First-principles data

crystal, symmetry, method, reciprocal of the direction-averaged inverse hole effective mass [m₀]
rhombohedral N2SiZn, R3m, PBEsol+D3(BJ), 0.570